Calculated properties

CaCu₂Sn₂ in No. 129 | r²SCAN | average volume per atom: 21 Å³ per atom
RbIF4 in I4/mcm | r²SCAN | electronic dielectric permittivity εel (r2SCAN meta-GGA): 2.30
K₃LiO₂ in No. 72 | HSE | calculated band-gap energy: 3.5 eV
AsLa₃Rb₂S₄ in No. 166, gap: HSE06, wavelength: 589, thickness: 500 | r²SCAN+rVV10 with independent particles and HSE06's gap, where absorption reaches 1 per μm (remark: by direct transitions alone, 0.40 eV above the indirect gap) | absorption onset (α = 1 μm⁻¹): 2.07 eV
AgCrSe2 in R3m, transition: Curie | PBE force theorem, mean field | MFA Curie temperature from force-theorem Jij: 224 K
Ca2RuH6 in Fm-3m | HSE | calculated band-gap energy: 3.9 eV
HfS₃Sn in No. 62 | r²SCAN+rVV10 | interchain binding energy: 395 meV/Å
CoK₂Pd₂S₄ in No. 69 | r²SCAN | largest atom-resolved magnetic moment: 1.09 μB | μ_0M_s: 0.00 T | E(lowest non-FM order) − E(FM): -4 meV per magnetic atom
Na₂O₁₁Os₂Rb₃ in No. 1 | r²SCAN | ρ_calc: 4.58 g/cc | cohesive energy per atom: 4.30 eV atom⁻¹
double perovskite CoLa₂O₆Pt | PBEsol+DMFT at 600 K, paramagnetic | largest single-axis instantaneous local moment from dynamical mean-field theory: 2.85 μB | largest persistent on-site moment along one axis in the paramagnetic DMFT solution: 2.8 μB | DMFT band gap in the paramagnetic phase: 2.1 eV
BeCaO₄Si in No. 82 | r²SCAN | ρ_calc: 2.82 g/cc | energy above the lowest-energy combination of other phases: 107 meV atom⁻¹ | cohesive energy per atom: 6.22 eV atom⁻¹
I₄Sr₃ in No. 194 | r²SCAN+rVV10 | enthalpy of formation: -1.5 eV atom⁻¹
CaB2O4 in C2 | r²SCAN | ρ_calc: 3.30 g/cc | energy above the lowest-energy combination of other phases: 54 meV atom⁻¹ | cohesive energy per atom: 6.57 eV atom⁻¹; vs experimental value: CaB2O4 (calciborite, Pccn): density = 2.88 g/cm³ (directly measured, natural mineral)
B₆GdScTa₂ in No. 38 | r²SCAN | rigidity modulus: 166 GPa | elastic modulus (E): 390 GPa
KCuMnSe2 in Cccm, transition: Néel | r²SCAN linear response, mean field | mean-field T_N from linear-response exchange constants: 941 K
Fe₃Ga in No. 223 | GGA-PBE | enthalpy of formation: -0.1 eV atom⁻¹
Ba₃Co₂H₁₂ in No. 164 | GGA-PBE | magnetization M: 0.0 μ_B/atom
Cu₉Li₄Ni₃ in No. 155 | r²SCAN | enthalpy of formation: 0.0 eV atom⁻¹
LiN₃Zn₄ in No. 44 | r²SCAN | ρ_calc: 5.87 g/cc | energy above the lowest-energy combination of other phases: 96 meV atom⁻¹ | cohesive energy per atom: 2.80 eV atom⁻¹
Ca₃Ge₅Ir₃ in No. 160 | r²SCAN | ρ_calc: 7.66 g/cc | energy above the lowest-energy combination of other phases: 159 meV atom⁻¹ | cohesive energy per atom: 4.83 eV atom⁻¹ | Fermi-level density of states: 0.41 per eV per atom
AsAuNa₂ in No. 63 | HSEsol | calculated band-gap energy: 0.7 eV
B₂CoO₆Sn in No. 148, double counting: following, kelvin: 600 | PBEsol+DMFT at 600 K, paramagnetic | DMFT band gap in the paramagnetic phase: 4.1 eV | largest persistent on-site moment along one axis in the paramagnetic DMFT solution: 2.9 μB | largest single-axis instantaneous local moment from dynamical mean-field theory: 2.91 μB
MnI2 in Fd-3m | r²SCAN+U (remark: the magnetic order is undecided) | largest atom-resolved magnetic moment: 4.65 μB | μ_0M_s: 0.55 T | E(lowest non-FM order) − E(FM): 0.0 meV per magnetic atom; vs experimental value: MnI2 (trigonal, P-3m1): ordered moment = 4.6 μB (for Mn, 1.3 K)
BrClCs₂F₄Os in No. 42 | r²SCAN+rVV10 | spin polarisation of the current along its most favourable direction: 0.0 % | largest altermagnetic band splitting: 0.00 eV | mean altermagnetic band splitting: 0.000 eV
BBe₂F₂HO₃ in No. 1 | HSE | calculated band-gap energy: 9.0 eV
BrCl₇Ru in No. 2 | r²SCAN+rVV10 | magnetization M: 0.0 μ_B/atom
CrO₄Sn in No. 109 | r²SCAN+U | largest atom-resolved magnetic moment: 1.86 μB | μ_0M_s: 0.36 T | E(lowest non-FM order) − E(FM): 23 meV per magnetic atom
KBa2Mn2Bi5 in Ama2 | r²SCAN | magnetization M: 0.0 μ_B/atom
NbI3 in P63/mcm | r²SCAN | average volume per atom: 40 Å³ per atom
KRh3Pb2 in P6/mmm | r²SCAN | enthalpy of formation: 0.0 eV atom⁻¹
alpha-CdCrO₄ | GGA-PBE | ρ_calc: 4.19 g/cc | energy above the lowest-energy combination of other phases: -162 meV atom⁻¹ | cohesive energy per atom: 4.50 eV atom⁻¹; vs experimental value: density = 4.5 g/cm³ (orthorhombic, 298 K)
MnRb₂Se₂ in No. 72 | r²SCAN | magnetization M: 0.0 μ_B/atom